crystal, space group, system, functional, remark, result
"hydroxylated monoclinic ZrO2(-111), with 4.5 bridging OH per nm²", -, "C atom (bonded to H, N and 2 C; C-N 1.47 Å, C-C 1.54 Å) of intact adsorbed SiH3(NiPr2), coverage 0.75 per nm²", r2SCAN+rVV10, a bond of the surface opens, d(C–H) 1.10 angstrom; vertical distance above the highest heavy atom of the adsorbate-free surface 1.6 angstrom
amorphous In-Ga-Zn oxide (In:Ga:Zn = 2:1:2), -, "O atom (bonded to 2 In, 1 Ga and 1 Zn; 3.36 Å from the defect) at interstitial H (charge +1; as a hydroxyl; nearest metals Ga at 2.4 Å, Zn at 2.4 Å, Ga at 2.9 Å, Zn at 3.0 Å and In at 3.3 Å)", HSE06 on r2SCAN geometries, such values missed their lab check; a learned potential made the glass, electric quadrupole coupling constant C_Q of the O-17 nucleus -2.57 MHz
ZrN, Fm-3m, "dissolved Os, rich limits set by the pure elements or spontaneous vacancies, ignoring other compounds", DFT (r2SCAN), this method missed its lab check; this route is in doubt, "equilibrium activation energy for diffusion by the Zr vacancy mechanism, relative to its most stable site (Zr-rich limit) 5.78 eV; equilibrium activation energy for diffusion by the Zr vacancy mechanism, relative to its most stable site (N-rich limit) 2.45 eV"
gas-phase dissociation VCl3(OtBu) → VCl2(OtBu) + Cl, -, -, ωB97M-V//ωB97X-D3(BJ), not checked against measurements, bond cleavage energy at 0 K 2.98 eV
"wz-GaN:Mg,Hf with 8.33% Mg and 8.33% Hf as percentages of all cation sites", -, "ε = -2% (biaxial), (0001) film, Ga₄₀Mg₄Hf₄N₄₈ SQS supercell, collective wurtzite-to-wurtzite inversion via the layered-hexagonal geometry", DFT (PBEsol), the same calculation in r2SCAN+rVV10 missed its lab check; real films switch at far lower fields, "forward intrinsic coercive field (maximum-slope estimate from the switching path) 41.3 MV/cm; ideal coercive field from the steepest point of the switching energy profile, backward 40.7 MV/cm"
Al(EtCp)Cl2 adsorbed on Al-terminated Ni2Al3(10-11), -, -, detailed balance with unit sticking on optB88-vdW//rev-vdW-DF2, the same calculation in rev-vdW-DF2 missed its lab check on binding energies, base-10 logarithm of the desorption rate constant in s⁻¹ at 200 °C -10.9; base-10 logarithm of the desorption rate constant in s⁻¹ at 300 °C -6.1; base-10 logarithm of the desorption rate constant in s⁻¹ at 400 °C -2.7
alpha-Al₂O₃, -, "Zr_Al–Si_Al, charge +1, spin 1/2, about C1 symmetry, nucleus: Al with 6 O at 1.83 to 2.03 Å, 3.53 Å from the atom with the most spin", hybrid DFT (HSE06), this charge is never the stable one; the isotropic part lacks core polarization, isotropic component of the aluminum-27 hyperfine interaction 26.9 MHz; ²⁷Al dipolar hyperfine coupling b (A∥ = a_iso + 2b) 1.33 MHz
solid Pd(C9H5F5NO)2 (C9H5F5NO has SMILES [O-]C(=Cc1ccccn1)C(F)(F)C(F)(F)F), -, "molecular crystal in the P21/c structure, primitive cell of 2 formula units", rev-vdW-DF2, -, lowest Γ-point optical phonon wavenumber 25 cm^-1
4H-SiC, P63mc, "interstitial Mo, 4H polytype, charge +3, spin 3/2, about C3v symmetry, nucleus: C with 4 Si at 1.88 to 2.06 Å and 1 Mo at 2.11 Å, 2.11 Å from the atom with the most spin, mean of 3 alike", hybrid DFT (HSE06), the ground state is unsure, A_iso(¹³C) 1.87 MHz; dipolar ¹³C hyperfine coupling constant T (A∥ = a_iso + 2T) -3.11 MHz; Voronoi atomic spin population ρ 0.219 electrons; integrated s spin density inside the atomic PAW sphere 0.004 electrons; p contribution to the site's PAW-sphere spin magnetisation 0.105 electrons
RhAl, #221, "point defect Os_Al, chemical potentials bounded by the elemental phases or spontaneous vacancy formation, competing compounds not considered", PBEsol on r2SCAN geometries, not checked against measurements, "solution energy of Os under Rh-rich conditions, relative to bulk Os 2.43 eV; solution energy of Os under Al-rich conditions, relative to bulk Os 4.37 eV"
ZB GaAs, -, "V_Ga–Zn_Ga, N↑ − N↓ equivalent to 1 μB at q = -1 and 0 μB at q = -2", HISS, the same atoms are lower as another defect; the spin is unsure; the pair isn't bound at some charges; such values missed their lab check, "vertical emission energy for radiative capture of an electron by the defect in charge state -1 0.68 eV; vertical defect-to-conduction-band transition energy, initial charge -2 1.27 eV; vertical optical emission energy, defect to valence band, charge -2 before capture 0.44 eV; optical ionization energy (vertical) for hole detrapping from charge -1 1.04 eV"
silicon (110) passivated with hydrogen except at the sites involved, -, "reaction GeCl3* + H* → GeCl2* + HCl(g) (elimination from an adsorbed fragment; the group's Cl leaves with the other site's H) at two bonded surface atoms (Si-GeCl3 and Si-H), slab area 1.25 nm² per cell", HSE06-D3(BJ)//r2SCAN+rVV10 with a ωB97M-V cluster correction, not checked against measurements, "reaction energy to the separated products 2.35 eV; reaction energy to the adsorbed products, before desorption 2.20 eV; energy required to desorb the gaseous product 0.15 eV"
amorphous phase of In-Ga-Zn-O with 1:2:1 cation stoichiometry, -, "Ga atom (bonded to 5 O; 3.95 Å from the defect) at interstitial H (charge -1; as H on metal; nearest metals Zn at 1.6 Å, Ga at 1.8 Å, Ga at 2.6 Å, Ga at 3.2 Å and In at 3.2 Å)", DFT (r2SCAN), such values missed their lab check; a learned potential made the glass; usually not the lowest form at this charge; includes a lasting rearrangement of the glass, ⁷¹Ga NMR quadrupolar coupling parameter C_Q -17.9 MHz; electric-field-gradient (EFG) asymmetry η 0.74
SiO₂ on a Si(001) substrate (model #2), -, "Si dangling bond (backed by three Si, a model of the Pb1 centre) near the interface, 1.1 Å into the Si from interface 2, total charge 0, reaction: Si• + HF → Si-F + H", r2SCAN+rVV10, "one path at one site in one model; the released atom ends up bonded, not free; an end point may not be fully relaxed; not checked against measurements", relative energy of the initial state (zero: separated neutral dangling bond and HF gas molecule) -0.32 eV; saddle-point energy relative to the neutral dangling bond and HF at infinite separation 0.97 eV
"thermal ALD of PtSi on Si-terminated PtSi(011) (axes b < a < c) from Pt(MeCp)(CH3)3, then SiH4", -, "doses: 10 Pa for 2 s then 100 Pa for 10 s, with 5 s purges", a mean-field microkinetic model on optB88-vdW//rev-vdW-DF2 (worse than guessing on published processes), "this model missed its lab check; growth from the precursor alone may be false; the model has no sink for the precursor's carbon, so any that stays limits growth; saturation is unsure, as dense layers rebuild the surface; no growth of PtSi, with solid C favoured; that may be false, as this functional puts deposition too far uphill", net areal density of Pt atoms added per cycle at 300 °C 0.0052 atoms/nm²; net areal density of Si atoms added per cycle at 300 °C 0.0052 atoms/nm²
a shorted capacitor of wurtzite Ga0.67Sc0.33N (0001) between Zr-ended ZrN(111) electrodes, -, "8 cation planes thick, ordered alloy with zigzag chains of the rarer cation, rock-salt ZrN strained to fit the film, single domain, at the interface that the polarization points toward", r2SCAN+rVV10, not checked against measurements; an interface reacted, N_contacts/A for Sc(film)–Zr(electrode) 10.6 per nm²; smallest interatomic separation between film-side Sc and electrode-side Zr 3.54 angstrom; mean contact distance d(Sc_film–Zr_electrode) 3.61 angstrom